Calculated properties

CdS(0001)/Mo3Si interface | r2SCAN meta-GGA | interfacial energy: 1.14 J/m²
PdSn3 on H-terminated diamond(110) | r2SCAN meta-GGA | interfacial energy: -0.40 J/m²